First-principles data

| crystal | system | functional | remark | result |
|---|---|---|---|---|
| low-density amorphous structure of InGaZnO4 at 4.75 grams per cubic centimetre | O atom (bonded to 2 In and 1 Zn; 2.64 Å from the defect) at interstitial H (charge -1; as H on metal; nearest metals In at 1.9 Å, In at 2.1 Å, In at 2.8 Å, In at 2.8 Å and Zn at 2.9 Å) | DFT-r2SCAN | such values missed their lab check; a learned potential made the glass; the structure isn't a minimum in HSE06; usually not the lowest form at this charge | ¹⁷O quadrupole coupling constant (C_Q) 4.77 MHz; quadrupolar asymmetry parameter ηQ 0.20 |
| a-In–Ga–Zn–O with cation ratio In:Ga:Zn = 2:1:1 | O atom (bonded to 1 In, 1 Ga and 1 Zn; 3.03 Å from the defect) at an O vacancy (charge +2; the missing O was bonded to 2 In and 1 Ga; nearest metals In at 2.2 Å, Ga at 2.9 Å, Zn at 3.2 Å, In at 3.4 Å and Ga at 3.8 Å) | LAK on r2SCAN geometries | such values missed their lab check; a learned potential made the glass | ¹⁷O quadrupole coupling constant (C_Q) -3.71 MHz |
| amorphous In2O3 | O atom (bonded to 3 In; 3.51 Å from the defect) at interstitial H (charge -1; as H on metal; nearest metals In at 1.8 Å, In at 2.2 Å, In at 2.8 Å, In at 3.4 Å and In at 3.5 Å) | DFT-r2SCAN | such values missed their lab check; a learned potential made the glass; usually not the lowest form at this charge | ¹⁷O quadrupole coupling constant (C_Q) 5.26 MHz; quadrupolar asymmetry parameter ηQ 0.34 |
| amorphous In-Ga-Zn oxide (In:Ga:Zn = 4:2:3) | O atom (bonded to 3 In and 1 Zn at 1.95 to 2.28 Å), defect-free, quenched sample 3 | r2SCAN with semicore states | such values missed their lab check; a learned potential made the glass | ¹⁷O quadrupole coupling constant (C_Q) -2.15 MHz |
| a-In–Ga–Zn–O with cation ratio In:Ga:Zn = 4:1:1 | O atom (bonded to 3 In; 3.81 Å from the defect) at interstitial H (charge -1; as a hydroxyl; nearest metals Zn at 2.5 Å, In at 2.8 Å, In at 2.8 Å, Ga at 3.0 Å and Ga at 3.1 Å) | LAK on r2SCAN geometries | such values missed their lab check; a learned potential made the glass; it may ionize in a larger cell; metals trap two of the electrons, and in HSE06 such forms are almost never as stable as charge +1 | ¹⁷O quadrupole coupling constant (C_Q) 4.62 MHz |
| amorphous In-Ga-Zn oxide (In:Ga:Zn = 10:1:1) | O atom (bonded to 4 In; 2.56 Å from the defect) at an O vacancy (charge +2; the missing O was bonded to 4 In; nearest metals In at 2.2 Å, In at 2.5 Å, In at 2.6 Å, In at 2.6 Å and In at 3.7 Å) | HSE06 on r2SCAN geometries | such values missed their lab check; a learned potential made the glass | ¹⁷O quadrupole coupling constant (C_Q) -2.81 MHz |
| a-In–Ga–Zn–O with cation ratio In:Ga:Zn = 1:2:1 | O atom (bonded to 1 In, 1 Ga and 1 Zn; 2.49 Å from the defect) at an O vacancy (charge +2; the missing O was bonded to 1 In and 2 Ga; nearest metals Ga at 2.1 Å, In at 2.4 Å, Ga at 2.5 Å, Ga at 3.2 Å and Ga at 3.4 Å) | HSE06 on r2SCAN geometries | such values missed their lab check; a learned potential made the glass | ¹⁷O quadrupole coupling constant (C_Q) 4.63 MHz |
| In-Ga-O in the amorphous phase (In:Ga at. ratio 1:5) | O atom (bonded to 1 In and 2 Ga; 3.52 Å from the defect) at an O vacancy holding one H (charge -1; as H on metal; the missing O was bonded to 3 Ga; nearest metals Ga at 1.9 Å, Ga at 2.0 Å, Ga at 2.6 Å, Ga at 3.2 Å and Ga at 3.4 Å) | DFT-r2SCAN | such values missed their lab check; a learned potential made the glass; metals trap two of the electrons, and in HSE06 such forms are almost never as stable as charge +1; the sign means little, as η is near 1 | ¹⁷O quadrupole coupling constant (C_Q) 4.59 MHz; quadrupolar asymmetry parameter ηQ 0.98 |